Computed values

inward hopping of H at the Si termination of PtSi(011), axes b < a < c, the most weakly bound atom of an adsorbed layer of 10.1 H atoms/nm² (8 per cell), with the others left on the surface, from its most stable site on the surface to that up to 2.37 Å deep, no tunneling
functional: r2SCAN+rVV10 + harmonic transition-state theory on rescaled rev-vdW-DF2 geometries and vibrations
remark: not checked against measurements; metastable, as a structure with two adatoms bonded lies lower
log₁₀(k/s⁻¹) at 200 °C: -2.9
log₁₀(k/s⁻¹) at 300 °C: -0.2
log₁₀(k/s⁻¹) at 400 °C: 1.8

gaseous Rh(CH3O)2Cl
functional: PW6B95-D3(BJ)//ωB97X-D3(BJ)
relative energy of the triplet state (singlet taken as zero): 14.6 kJ/mol

Zn$_4$SeS$_3$ (P$\bar{4}$3m), Re on the Zn site, an ordered alloy
functional: r2SCAN meta-GGA
remark: the spin is unsure
Re local moment for q = -1 (PAW sphere): 3.05 μ_B

perovskite SrTiO3 with 6 Ca for Sr and 6 Zr for Ti in 8 formula units, one quasi-random cell, stress-free, space group P1, pseudocubic axes a ≤ b ≤ c
functional: PBEsol on r2SCAN+rVV10 geometries
remark: not checked against measurements
average a-axis dynamical effective charge of oxygen: -2.79 e
bb component of the Born effective charge tensor averaged over O sites: -2.82 e
mean Born effective charge Z*$_{cc}$ of O: -2.75 e